We ran r2SCAN on Cs4Li4PoTe3 (No. 107) and found that its static dielectric constant is 8.

When Pt3V (No. 221) (uniaxial strain ∥ [001]: -3%) is calculated with MEAM (force field), the lowest q = 0 optical phonon frequency ν_opt (minus sign if imaginary) is 129.6 cm-1.

We ran LDA on CdPb3SSeTe2 (No. 8) and found that its calculated band gap is 0.3 eV.

We ran r2SCAN on MgHg4STe4 (I-4m2) (remark: doubtful: the gap is so narrow that the bands may be crossed or inverted) and found that its calculated smallest valence-to-conduction band gap at the same k-point is 0.120 eV.

When AgMoTaW (No. 35) is calculated with SG4, the volume per atom is 16 Å³/atom.

When YCuAg3Zn2 (Fmm2) is calculated with r2SCAN, the enthalpy of formation is -0.2 eV per atom.

When BaHfO8P2 (No. 164) ((0001) plane strained biaxially by -0.75%) is calculated with HSE06, the calculated smallest valence-to-conduction band gap at the same k-point is 6.376 eV.

We ran PBEsol on CaRuSc2 (No. 123) and found that its enthalpy of formation is -0.3 eV per atom.

We ran r2SCAN on Ca2NPSr (No. 123) and found that its volume per atom is 23 Å³/atom.

We ran HSE06+BSE on O8PSr3V (No. 160) and found that its binding energy E_bind of the lowest momentum-direct exciton is 2.066 eV, its energy of the first bright exciton is 4.142 eV and its n at 589 nm including e–h interaction is 1.883.

We ran LDA on Ag2Ti (No. 63) (remark: not the ground state) and found that its magnetization M is 0.1 μB per atom.

We ran PBEsol on Ba4SnSiS8 (Pm) and found that its electron effective mass m* is 0.62 m_e.